Simulation summary

formula; case; theory; remark; result
low-density amorphous SiO2; reaction Si-O + HF → Si-F + H-O of one molecule with one Si-O bond, site selected as typical, Si–O distance 1.62 Å, first shell of 4 O for the attacked Si and 2 Si for the leaving O, Si–O–Si = 129°; PBE0-D3(BJ) on r²SCAN+rVV10 geometries; "barely checked against measurements; the glass is a bond-switching model; probably about 0.2 eV too low, to judge by coupled cluster on molecules"; "E_TS (vs. free gas + empty glass) 1.01 eV; ΔE‡ relative to the molecule's lowest minimum beside the bond 1.39 eV"
a-Si3N4 surface bearing 4.3 NH2 groups and 4.3 NH groups per nm²; reaction N-H* + HfI4 → N-HfI3* + HI, 1.16 nm² supercell; r²SCAN+rVV10; "this method missed its lab check on barriers; its edge-sharing tetrahedra may be unusually reactive; one patch of a glass that a learned potential made; the slab has a lower form"; TS energy relative to separated reactants -1.35 eV
amorphous Al2O3 with 7.2 OH per nm²; "reaction O-H* + MoCl5 → O-MoCl4* + HCl at a full inhibitor layer of acetylacetone (enol) (bound by Hacac + OH* → C5H7O2* + H2O; 3.6 per nm²), less one molecule per cell,, 1.11 nm² cell"; HSE06-D3(BJ)//r²SCAN+rVV10; "not checked against measurements; one patch of a glass that a learned potential made; the slab has a lower form; the top may be a constrained point on the way into the layer"; "TS energy relative to separated reactants -0.37 eV; change in transition-state energy on inhibition, inhibited minus uninhibited, most favourable site on each surface 1.08 eV"
bare Mo(110); "reaction Ru(tmm)(CO)3 → C7H5O3Ru* + H* (by C-H scission; Ru(tmm)(CO)3 = tricarbonyl(trimethylenemethane)ruthenium) at a full inhibitor layer of butanethiol (bound by BuSH → C4H9S* + ½ H2; 5.9 per nm²), 1.54 nm² cell"; r²SCAN+rVV10; "not checked against measurements; from a constrained structure, not a true saddle; the inhibitors move aside, over an unknown barrier"; "TS energy relative to separated reactants 3.45 eV; barrier height measured from the adsorbed state 3.83 eV; change in transition-state energy on inhibition, inhibited minus uninhibited, most favourable site on each surface 8.64 eV"
bare Ru(0001); "reaction Hf(NEtMe)4 → C12H31HfN4* + H* (by C-H scission; Hf(NEtMe)4 = tetrakis(ethylmethylamido)hafnium) at a full inhibitor layer of acetylacetone (enol) (bound by Hacac → C5H7O2* + ½ H2; 2.5 per nm²), less one molecule per cell,, 1.57 nm² cell"; rev-vdW-DF2//r²SCAN+rVV10; not checked against measurements; "TS energy relative to separated reactants -0.33 eV; barrier height measured from the adsorbed state 0.78 eV; change in transition-state energy on inhibition, inhibited minus uninhibited, most favourable site on each surface 2.37 eV"
bare (110) face of tungsten; "reaction HfCp(NMe2)3 → Hf(C5H5)(NMe2)2* + NMe2* (HfCp(NMe2)3 = (cyclopentadienyl)tris(dimethylamido)hafnium) at a full inhibitor layer of pyrrole (bound by pyrrole → C4H4N* + ½ H2; 4.7 per nm²), 1.48 nm² supercell"; rev-vdW-DF2//r²SCAN+rVV10; "not checked against measurements; a structure isn't fully relaxed; from a constrained structure, not a true saddle"; "TS energy relative to separated reactants 4.49 eV; barrier height measured from the adsorbed state 5.42 eV; change in transition-state energy on inhibition, inhibited minus uninhibited, most favourable site on each surface 6.87 eV"
TiN (100), bare; "reaction Ru(dmbd)(CO)3 → Ru(dmbd)(CO)2* + CO* (Ru(dmbd)(CO)3 = tricarbonyl(2,3-dimethylbutadiene)ruthenium) at a full inhibitor layer of aniline (bound by aniline → C6H6N* + ½ H2; 4.5 per nm²), less one molecule per cell,, 1.78 nm² supercell"; optB88-vdW//r²SCAN+rVV10; not checked against measurements; "TS energy relative to separated reactants 0.46 eV; barrier height measured from the adsorbed state 1.14 eV; change in transition-state energy on inhibition, inhibited minus uninhibited, most favourable site on each surface 1.30 eV; reaction energy to the adsorbed products, relative to the separated reactants 0.41 eV"
a-SiN:H with 20 at.% H (Si44N62H26 model); reaction Si-N + CH3OH → Si-OCH3 + H-N of one molecule with one Si-N bond, bond selected as typical, Si–N distance 1.76 Å, first shell of 4 N for the attacked Si and 3 Si for the leaving N, Si–N–Si angles involving the bond 120°, 122°; PBE0-D3(BJ) on r²SCAN+rVV10 geometries; "barely checked against measurements; the glass is a bond-switching model; probably about 0.2 eV too low, to judge by coupled cluster on molecules; the highest of 2 saddles; the attacked bond doesn't fully break; includes a lasting rearrangement of the glass; a higher saddle may lie on the way"; E_TS (vs. free gas + empty glass) 3.04 eV
amorphous HfO2 slab terminated by 6.7 F per nm²; reaction F* + aniline → NHPh* + HF, 1.19 nm² supercell; r²SCAN+rVV10; "this method missed its lab check on barriers; one patch of a glass that a learned potential made; the slab has a lower form"; TS energy relative to separated reactants 0.50 eV
bare Cu(111); "reaction Hf(NMe2)4 → C8H23HfN4* + H* (by C-H scission; Hf(NMe2)4 = tetrakis(dimethylamido)hafnium) at a full inhibitor layer of methanesulfonic acid (bound by MeSO3H → CH3SO3* + ½ H2; 5.4 per nm²), less one molecule per cell,, 1.48 nm² cell"; optB88-vdW//r²SCAN+rVV10; "not checked against measurements; an unconfirmed saddle; the inhibitors move aside, over an unknown barrier; the reference layer relaxed to a lower form"; "TS energy relative to separated reactants -1.08 eV; barrier height measured from the adsorbed state 0.48 eV"